Calculated properties

Formula  Symmetry  Method  Result
FeHf2Sb  No. 11  DFT-r2SCAN  elastic tensor component C46 14.0 GPa
Mn2Pt5Sn  Pbam  DFT-r2SCAN  Mn-3d N(EF) per eV per Mn atom 0.080; Pt-5d N(EF) per eV per Pt atom 0.12; Sn-5s N(EF) per eV per Sn atom 0.027; Sn-5p N(EF) per eV per Sn atom 0.18
BiInS2  No. 166  r2SCAN+rVV10  R(450 nm) 58 %; R(550 nm) 59 %; R(633 nm) 55 %; R(650 nm) 54 %
MgPt5  No. 65  DFT-r2SCAN  theoretical bandgap 0.00 eV